Computed values

Q: What does DFT (PBE) give for HfSe2 (space group P21/c) (-1% biaxial strain in the (100) plane) (remark: without LO-TO splitting)?
A: The ω_max(Γ) is 240 cm-1.

Q: What does DFT (PBE) give for a sheet of BN (+0.8% biaxial strain in its plane) (remark: without LO-TO splitting)?
A: The ω_max(Γ) is 1298 cm-1.

Task: estimate the DFT (PBEsol) result for rhombohedral Sc2In2AlN5 (space group R3m).
Answer: lattice parameter along the a axis 3.175 Å, c lattice constant 38.44 Å, D_calc 6.182 g/cm³ and mean nearest-neighbor separation 2.209 Å

Task: estimate the hybrid DFT (HSE06) result for hexagonal ordered In0.5Ga0.5O (space group P63/mmc) (keeping the InAlO2 lattice).
Answer: theoretical bandgap energy 0.00 eV

Q: What does DFT (PBEsol) give for Ag4PdNiSn2 (space group P-4m2) (+4.5% shear strain between [001] and [110]) (remark: doubtful)?
A: The Fermi-level density of states is 0.433 states/eV per atom.

Q: What does DFT (PBE) give for Li6SbBi (space group P-6m2)?
A: The D_calc is 3.779 g/cm³, the mean nearest-neighbor separation is 2.735 Å, the lattice parameter along the a axis is 4.736 Å, the c lattice constant is 8.424 Å and the mean distance between the Li site and its first-shell neighbors is 3.001 Å.

Task: estimate the PET-OMat-S (machine-learned potential) result for monoclinic Co4B3 (space group C2/c).
Answer: wavenumber of the lowest-lying optical phonon at the Brillouin zone centre (negative if imaginary) 111.2 cm-1

Task: estimate the DFT (LDA) result for tetragonal LaLuAl2O6 (space group I-42m).
Answer: reciprocal of the direction-averaged inverse hole effective mass 1.008 m0

Q: What does PET-OMAD-S (machine-learned potential) give for tetragonal ordered Ta0.5Nb0.5Ru3 (space group P4/mmm)?
A: The single-crystal elastic constant C44 is 161.6 GPa, the Poisson's ratio (Voigt–Reuss–Hill average) is 0.310, the aggregate compressional wave velocity VP is 5.875 km s⁻¹, the shear sound speed (polycrystalline) is 3.083 km s⁻¹ and the Debye temperature from elastic constants is 423.2 K.

Q: What does DFT (r2SCAN) give for RuSi (space group P213) (on the lattice of FeSi)?
A: The wavenumber of the lowest-lying optical phonon at the Brillouin zone centre (negative if imaginary) is 218.2 cm-1.

Q: What does PBE+SOC give for an isolated sheet of Ti3S5Te (remark: doubtful)?
A: The density of states within about 0.2 eV of the Fermi energy is 0.275 states/eV per atom.

Task: estimate the DFT (LDA) result for monoclinic TaZr4Ti3Si8 (space group Pm).
Answer: density of states within about 0.4 eV of the Fermi energy 0.393 states/eV per atom

Q: What does optB88-vdW give for tetragonal Li4InH4 (space group I4/m)?
A: The density of states within about 0.2 eV of the Fermi energy is 0.101 states/eV per atom.

Task: estimate the DFT (PBE) result for monoclinic Ga7AlP3As5 (space group Cm) (ε_[001] = -1.5%, uniaxial).
Answer: volume per atom 22.4 Å^3/atom

Q: What does DFT (PBEsol) give for orthorhombic Ag2S (space group Cmcm) (initial space group Cmc21)?
A: The energy difference ΔE with respect to the Cmcm phase is 0.58 meV/atom.

Task: estimate the PBEsol+SOC result for tetragonal SiIn (space group I-4m2).
Answer: theoretical bandgap energy 0.00 eV

Q: What does PBE+D3(BJ) give for β-GaSe (space group P63/mmc) ((0001) biaxial strain, ε = +1.6%)?
A: The wavenumber of the lowest-lying optical phonon at the Brillouin zone centre (negative if imaginary) is 19.61 cm-1.

Task: estimate the DFT (PBE) result for cubic LuYOsZn (space group F-43m) (remark: without LO-TO splitting).
Answer: ω_max(Γ) 192 cm-1

Q: What does PBEsol+D3(BJ) give for tetragonal CuSn3O4 (space group P4mm) ((001) biaxial strain, ε = -1.6%)?
A: The density of states within about 0.2 eV of the Fermi energy is 0.202 states/eV per atom.

Q: What does DFT (PBEsol) give for SrHfB4C4 (space group P4/m)?
A: The volume per atom is 9.8 Å^3/atom.

Q: What does DFT (PBE) give for SrMgO2 (space group R-3m) (at 4 GPa)?
A: The single-crystal elastic constant C33 is 250.5 GPa and the single-crystal elastic constant C44 is 73.99 GPa.

Q: What does DFT (PBEsol) give for tetragonal CrVCN (space group P4/mmm)?
A: The volume per atom is 8.4 Å^3/atom.

Task: estimate the DFT (PBEsol) result for tetragonal ordered Sn0.5Ge0.5S2 (space group P-421m).
Answer: D_calc 4.134 g/cm³, mean nearest-neighbor separation 2.388 Å, lattice parameter along the a axis 5.936 Å, c lattice constant 7.286 Å and mean S-site bond distance (CN = 3) 2.485 Å

Task: estimate the DFT (PBE) result for monoclinic ZnSiO3 (space group C2/m) (ε_[010] = +1%, uniaxial).
Answer: maximum distance from Si to its first-shell neighbors 1.987 Å and average lateral strain -0.197 %

Task: estimate the DFT (r2SCAN) result for cubic NbNiSi (space group F-43m).
Answer: density of states within about 0.2 eV of the Fermi energy 0.878 states/eV per atom and average band velocity magnitude at EF 3.292 10⁵ m/s

Task: estimate the PET-OMat-S (machine-learned potential) result for cubic NaCu2 (space group Fd-3m).
Answer: VRH shear modulus G 28.28 GPa, Young's modulus E in the Hill approximation 73.12 GPa, single-crystal elastic constant C11 91.80 GPa, single-crystal elastic constant C12 42.35 GPa, single-crystal elastic constant C44 30.93 GPa and Poisson's ratio (Voigt–Reuss–Hill average) 0.293

Q: What does DFT (LDA) give for orthorhombic MnCoF2Cl2 (space group Cmmm)?
A: The ΔHf is -1.38 eV atom⁻¹.

Task: estimate the PET-OMat-S (machine-learned potential) result for CaSc2Si2O8 (space group P-3c1) (-2.4% biaxial strain in the (0001) plane).
Answer: E_strain 6.537 meV/atom and average in-plane stress (σxx + σyy)/2 (tensile > 0) -2.940 GPa

Task: estimate the PET-OMat-S (machine-learned potential) result for hexagonal RhCu (space group P-6m2).
Answer: wavenumber of the lowest-lying optical phonon at the Brillouin zone centre (negative if imaginary) 105.8 cm-1

Task: estimate the MACE-MPA-0+D3(BJ) (machine-learned potential) result for rhombohedral CuAlTi2O6 (space group R3) (ε_[1-100] = -3%, uniaxial).
Answer: volume per atom 9.8 Å^3/atom

Task: estimate the DFT (PBEsol) result for tetragonal Co2PtPd5 (space group P4/mmm).
Answer: D_calc 12.77 g/cm³, mean nearest-neighbor separation 2.686 Å, lattice parameter along the a axis 3.800 Å, c lattice constant 7.608 Å and mean Co-site bond distance (CN = 12) 2.688 Å

Task: estimate the PBE+D3(BJ) result for InAlN2 (space group P3m1) (+1.5% uniaxial strain along [1-100]).
Answer: reciprocal of the direction-averaged inverse hole effective mass 0.428 m0, E_strain 1.863 meV/atom and uniaxial stress σ (positive in tension) 3.063 GPa